DFT results

Task: estimate the r2SCAN result for ordered AlAs0.5Sb0.5 [P3m1].
Answer: lattice constant a 4.180 Å, lattice constant c 6.903 Å, density 3.985 g/cm³, mean distance to the nearest neighbour 2.522 Å and shortest distance between two atoms 2.473 Å

Task: estimate the PBE result for F substituting for O (next to 1 Sn) in Pb2TiSnO6 [I4mm] (8.33% F).
Answer: net spin moment of the cell 1 μB and largest spin moment on one atom 0.125 μB